Al4Nb3C6 in R-3m, rhombohedral / r2SCAN / volume: 11.3 Å³/atom